First-principles data

| Compound | Symmetry | System | Functional | Remark | Result |
|---|---|---|---|---|---|
| monoclinic K2Ti4O9 | C2/m | +1.2% [010] uniaxial strain | PBEsol | - | cell volume per atom 13.2 A^3/atom |
| Pt4Cu3 | R3 | - | PET-MAD-S 1.6 (machine-learned potential) | without LO-TO splitting | ω_max(Γ) 188 cm^-1 |